dissociation step *Al(CH3)3 → *Al(CH3)2 + *CH3 on O/Mo(110) with 6.2 O atoms per nm² already on the surface, slab area 1.12 × 10⁻¹⁴ cm² per cell by optB88-vdW//rev-vdW-DF2 (remark: the same calculation in rev-vdW-DF2 missed its lab check on clean surfaces' barriers) -> TS energy vs. gas-phase reactant -1.22 eV
the reaction H2O* → OH* + H* on Ru(0001) precovered with 2.9 CH2CHCH2 per nm², 1.02 nm² cell by RPBE//rev-vdW-DF2 (remark: any barrier to entering the layer is left out) -> TS energy vs. gas-phase reactant 0.83 eV
Ir(CH2CHCH2)3* dissociation to Ir(CH2CHCH2)2(CH2CCH2)* + H* on NH/Ir(111) with 3.7 NH species/nm², slab area 1.61 × 10⁻¹⁴ cm² per cell by rev-vdW-DF2 (remark: this method missed its lab check on clean surfaces' barriers; counts from the reactant's rearranged layer; the top may be too high, as its layer is in a higher form than the reactant's; the search may have missed a lower arrangement of the layer; the barrier may be too low, as DFT didn't follow the whole path; any barrier to entering the layer is left out) -> TS energy vs. gas-phase reactant -0.42 eV